{"formula": "calcium titanate-type MgAl2O4", "case": "uniaxially strained by +0.5% along [001]", "xc": "r2SCANh", "calculated band gap [eV]": 7.05}
{"formula": "D022 NbAl3", "xc": "DFT (r2SCAN)", "remark": "without LO-TO splitting", "highest Γ-point phonon frequency [cm⁻¹]": 366}
{"formula": "NiZnGa", "sg": "No. 131", "xc": "AM05", "D(E) averaged from about 0.2 eV below to about 0.2 eV above EF [states/eV per atom]": 0.377}
{"formula": "RhAg2Zn4", "sg": "No. 139", "xc": "hybrid DFT (HSE06)", "calculated band gap [eV]": 0.00}
{"formula": "Ag2In2SeS3", "sg": "C2", "case": "+0.5% biaxial strain in the (001) plane", "xc": "TASK", "calculated band gap [eV]": 1.48}
{"formula": "Ca2BiSbO6", "sg": "No. 148", "xc": "evGW0@PBEsol", "calculated band gap [eV]": 4.10}
{"formula": "WAu5", "sg": "No. 65", "xc": "SCAN+rVV10", "remark": "doubtful: it includes the strain energy of another functional's geometry", "ΔHf [eV/atom]": 0.36}
{"formula": "ScGa3O6", "sg": "P-6m2", "xc": "DFT (PBEsol)", "mean atomic volume [A^3/atom]": 10.9}
{"formula": "Nb3RuCN2", "sg": "No. 71", "xc": "MACE-MPA-0 (machine-learned potential)", "Hill-averaged shear modulus GH [GPa]": 110.8, "polycrystalline Young's modulus (Hill) [GPa]": 292.5, "Poisson's ratio (Hill)": 0.319, "longitudinal wave speed cL in a polycrystal [km/s]": 7.025, "transverse wave speed cT in a polycrystalline solid [km/s]": 3.620, "θD from elastic constants [K]": 530.5}
{"formula": "Zn5Al2S8", "sg": "No. 119", "xc": "DFT (PBEsol)", "remark": "without LO-TO splitting", "highest Γ-point phonon frequency [cm⁻¹]": 480}
{"formula": "Li3SH", "sg": "Pm-3m", "xc": "hybrid DFT (HSE06)", "ΔHf [eV/atom]": -1.00}
{"formula": "Pb4C3Ge", "sg": "No. 121", "xc": "vdW-DF-cx", "mean atomic volume [A^3/atom]": 22.2}
{"formula": "Li2MgSiSe3S", "sg": "No. 1", "xc": "DFT (r2SCAN)", "lowest Γ-point phonon frequency excluding acoustic modes (imaginary reported as negative) [cm⁻¹]": 77.31, "mean electronic dielectric constant ε∞": 4.332, "directionally averaged long-wavelength refractive index": 2.082}
{"formula": "WAlO4", "sg": "No. 12", "case": "-1% equibiaxial strain in (010)", "xc": "PET-OMat-S+D3(BJ) (machine-learned potential)", "remark": "doubtful", "lowest Γ-point phonon frequency excluding acoustic modes (imaginary reported as negative) [cm⁻¹]": 146.5}
{"formula": "LaMg6Al2", "sg": "P4/mmm", "xc": "DFT (PBEsol)", "mean atomic volume [A^3/atom]": 23.1}
{"formula": "hcp Hf", "sg": "P63/mmc", "case": "-0.5% biaxial strain in the (10-10) plane", "xc": "PET-MAD-S 1.6 (machine-learned potential)", "remark": "without LO-TO splitting", "highest Γ-point phonon frequency [cm⁻¹]": 115}